Within PBEsol, phosphorus on the selenium site (P_Se) (site 1 of 2) in Pd5 Se4 (space group #14) (1-in-16 replacement) is found to have a density of states within about 0.4 eV of the Fermi level of 0.438 states/eV per atom.
Within PBEsol, a (0 0 1) slab of rock-salt uranium arsenide (t_film = 11.4 Å) is found to have a surface energy of 1.10 J/m².
Pd3Ni7 (space group C2/m) was studied in HSE06 (remark: doubtful: the cells may be in different spin or electronic states, so their differences needn't come from the stated change), where its density of states within about 0.2 eV of the Fermi level equals 0.273 states/eV per atom, its spin polarisation near the Fermi level equals -29.16 % and its largest spin moment on one atom equals 1.016 μB.
Within r2SCAN, Al1 Ni3 Tl1 Y1 (space group #74) is found to have a density of 8.496 g/cm³, a mean distance to the nearest neighbour of 2.558 Å, a lattice constant a of 8.275 Å, a lattice constant b of 8.655 Å, a lattice constant c of 5.418 Å and a mean distance from Al to its 8 nearest neighbours of 2.585 Å.
Within r2SCAN, O4 Ti1 V1 (space group #44) is found to have a magnetic moment of 0.17 μB per atom.
Mg1 O5 Ti1 Zr1 (space group #12) was studied in LAK (remark: doubtful: it includes the strain energy of another functional's geometry), where its formation energy equals -3.44 eV per atom.
Within PBEsol, C1 Ge1 Hf6 Si2 Ta2 (space group #5) is found to have a longitudinal speed of sound in a polycrystal of 5.010 km/s, a transverse speed of sound in a polycrystal of 2.985 km/s and an elastic Debye temperature of 384.6 K.
Within r2SCAN, Na5Li3 (space group Im-3m) is found to have a lattice constant a of 7.958 Å.
Within r2SCAN+SOC, a neutral hafnium-on-indium antisite (Hf_In) in Hf2 In1 N1 (space group #194) (32-atom supercell, elemental reference states) (remark: doubtful: it includes the strain energy of another functional's geometry) is found to have a formation energy of 0.67 eV.
Au3 Pd4 (space group #71) was studied in r2SCAN, where its lattice constant a equals 2.820 Å, its lattice constant b equals 3.987 Å, its lattice constant c equals 19.91 Å, its density equals 15.08 g/cm³, its mean distance to the nearest neighbour equals 2.808 Å and its shortest distance between two atoms equals 2.798 Å.
A neutral yttrium interstitial (Y_i) in Mg1 N1 Y3 (space group #221) (40-atom supercell, elemental reference states) was studied in optB88-vdW (remark: doubtful: it includes the strain energy of another functional's geometry), where its formation energy equals 3.83 eV.
ordered Hg0.2Zn0.2Cd0.6S0.2Te0.8 (space group #1) was studied in r2SCAN, where its calculated band gap equals 0.88 eV.
Gallium on the gold site (Ga_Au) (6-fold site) in Au3 Sb2 (space group #14) (1-in-18 replacement) was studied in rev-vdW-DF2, where its density of states within about 0.4 eV of the Fermi level equals 0.349 states/eV per atom.
Ni8 P2 Sc1 (space group #12) was studied in PBEsol, where its elastic Debye temperature equals 469.1 K.
Within PBEsol, Mg7 P1 Te8 (space group #1) (mid pair) (remark: doubtful: a label or description may not fit the structure that was computed) is found to have an interaction energy of the pair (negative for attraction) of -0.937 eV.
Within r2SCAN, a (1 0 0) slab of As2 Ba1 Ir1 Ni1 (space group #119) (t_film = 8.0 Å) is found to have a density of states within about 0.2 eV of the Fermi level of 0.530 states/eV per atom.